Within r2SCAN, K₂N₂Cl (C2/m) is found to have a shortest distance from K to its first shell of neighbours of 2.745 Å and a longest distance from K to its first shell of neighbours of 3.127 Å. Within HSE06, K2AuCuSe2 (C2/m) is found to have a shortest distance from K to its first shell of neighbours of 3.322 Å and a longest distance from K to its first shell of neighbours of 3.651 Å.